DFT results

Compound	Symmetry	Method	Calculated band gap [eV]
α-KLuW$_{2}$O$_{8}$	-	HSE06 hybrid DFT	5.07
PdPtTeS	P4$_{2}$2$_{1}$2	HSE06 hybrid DFT	0.65